Calculated properties

Task: estimate the r2SCAN+rVV10 result for magnesium manganese telluride (MgMn₃Te₄) (space group No. 115).
Answer: mean on-site interatomic force constant (IFC) for Mg 82 N/m, mean on-site interatomic force constant (IFC) for Mn 90 N/m and mean on-site interatomic force constant (IFC) for Te 101 N/m